{"formula": "MnNi2", "sg": "Fd-3m", "xc": "DFT-LDA", "remark": "not the ground state", "volume [Å³ per atom]": 11.2}